DFT results

We ran optPBE-vdW on Lu2ZnGe2 (Immm) and found that its DOS near EF (about ±0.2 eV) is 0.676 states/eV per atom. When CuGa2PSe2 (I-4m2) is calculated with DFT (r2SCAN), the enthalpy of formation is -0.55 eV/atom. We ran DFT (r2SCAN) on HfTa3Nb3C7 (R3m) (at 7.5 GPa) and found that its volume per atom is 11.1 Å³/atom. When Ni2AgAl3 (P3m1) is calculated with DFT (PBEsol) (remark: without LO-TO splitting), the highest Γ-point phonon frequency is 365 cm-1. When MgLaCo2Sb2 (P-3m1) is calculated with WC, the volume per atom is 19.7 Å³/atom. When CaCdGa3 (I-4m2) is calculated with DFT (PBEsol), the C33 is 130.7 GPa, the C44 is 35.22 GPa, the isotropic Poisson ratio (VRH) is 0.262, the vL (polycrystal) is 4.159 km/s, the vt (polycrystal) is 2.362 km/s and the θD from elastic constants is 285.8 K. We ran hybrid DFT (HSE06) on Sc6N (P-31m) (remark: doubtful: it includes the strain energy of another functional's geometry) and found that its enthalpy of formation is -0.54 eV/atom. When YZnIn (C2/m) is calculated with DFT (PBEsol), the mean distance between the yttrium site and the 16 closest atoms is 3.393 angstrom.